We ran r²SCAN+rVV10 on BaAgAuSiTe4 [C2] and found that its average frequency weighted by the Ag partial VDOS is 68 cm^-1, its average frequency weighted by the Ba partial VDOS is 71 cm^-1, its average frequency weighted by the Au partial VDOS is 62 cm^-1, its average frequency weighted by the Si partial VDOS is 320 cm^-1 and its average frequency weighted by the Te partial VDOS is 101 cm^-1.

When p-type carriers in cubic Na2S is calculated with r²SCAN + spin-orbit coupling, the Seebeck coefficient at 900 K and a carrier concentration of 1e+18 cm⁻³ is 914 μV/K, the Seebeck coefficient at 900 K and a carrier concentration of 1e+19 cm⁻³ is 716 μV/K, the Seebeck coefficient at 900 K and a carrier concentration of 1e+20 cm⁻³ is 518 μV/K and the Seebeck coefficient at 900 K and a carrier concentration of 1e+21 cm⁻³ is 320 μV/K.

We ran r²SCAN and r²SCAN+rVV10 on Ba3SrCa2Te6 [C2/m] and found that its static dielectric constant ε0 is 11.3.

When Ga4SbAs3 [No. 215] is calculated with DFT (r2SCAN), the Fröhlich-model mass m* of valence-band holes is 0.32 m_0 and the electron effective mass in the Fröhlich model is 0.041 m_0.

When the titanium 2p3/2 core state in W7Ti [No. 229] is calculated with hybrid DFT (HSE06), the binding energy EB (EF = 0) is 453.25 eV.

When Sr8P5F [No. 82] is calculated with HSE06 + spin-orbit coupling, the thermopower S (undoped, T = 900 K) is -431 μV/K.

When CaTi2SnO6 [Amm2] is calculated with DFT (r2SCAN) (remark: signs depend on the cell's orientation), the e15 coefficient is -1.17 C m⁻², the e24 coefficient is -1.39 C m⁻², the e31 coefficient is -0.69 C m⁻², the e32 coefficient is -0.74 C m⁻² and the e33 coefficient is -1.51 C m⁻².

When p-type carriers in beta-BBO (BaB2O4) is calculated with r²SCAN + spin-orbit coupling (remark: The holes are so heavy that they may hop rather than move in bands, which the calculation assumes), the maximum power factor divided by relaxation time at room temperature is 4.9 ×10¹⁰ W/(m K² s), the maximum power factor divided by relaxation time at 600 K is 3.8 ×10¹⁰ W/(m K² s) and the maximum power factor divided by relaxation time at 900 K is 3.3 ×10¹⁰ W/(m K² s).

When SnInAuSe3 [No. 63] is calculated with r²SCAN and r²SCAN+rVV10, the high-frequency dielectric constant is 13.9, the refractive index is 3.73, the refractive index anisotropy (Δn) is 0.296, the electronic zero-frequency reflectivity R(0) is 0.333, the electronic polarizability αe is 29.1 Å³ per formula unit and the wavenumber of the highest-lying longitudinal polar phonon is 231 cm^-1.

When KScS2 [R-3m] (at 300 K) is calculated with DFT (r2SCAN), the phonon frequency below which 50% of the heat is carried for a grain size of 100 nm is 111 cm^-1 and the phonon frequency below which 90% of the heat is carried for a grain size of 100 nm is 245 cm^-1.

We ran HSE06 + spin-orbit coupling on Zn2Si2AsP3 [No. 5] and found that its equilibrium electron-hole pair density of the undoped crystal at 900 K is 5.6e+14 per cm³.

We ran r²SCAN+U on GaFeMnO4 [No. 74] (remark: without LO-TO splitting) and found that its highest phonon wavenumber at q = 0 (without LO–TO splitting) is 666 cm^-1.